Simulation summary

[hybrid DFT (HSE06)] MoW2H3 (Cmcm, orthorhombic): bulk modulus = 315 GPa
[optB88-vdW] HfMoS4 (Pm, monoclinic) (remark: without LO-TO splitting): highest phonon wavenumber at q = 0 (without LO–TO splitting) = 381 1/cm
[r2SCAN+D3(BJ)-ATM] Ba3Be3AsP2H3 (R3, rhombohedral): mean atomic volume = 17.5 A^3/atom
[BEEF-vdW] PbZnSe2 (Cm, monoclinic): theoretical band gap E_g = 1.03 eV
[MACE-MPA-0 (machine-learned potential)] PtPb2 (Fm-3m, cubic): bulk modulus = 58 GPa
[DFT (r2SCAN)] MgAg2GeS4 (I-42m, tetragonal): min. optical phonon freq. at Γ (imag. as negative) = 49.64 1/cm
[MACE-MPA-0 (machine-learned potential)] pyrite-type MgO2, uniaxial strain ∥ [001]: +3% (remark: without LO-TO splitting): highest phonon wavenumber at q = 0 (without LO–TO splitting) = 758 1/cm
[PET-OMAD-S (machine-learned potential)] NaCaTeI (R3m): single-crystal elastic constant C44 = 8.95 GPa, Poisson's ratio ν_H in the Hill approximation = 0.273, isotropic aggregate V_P = 2.837 km/s, transverse elastic wave velocity in the polycrystal = 1.585 km/s, Debye characteristic temperature from elastic data = 163.9 K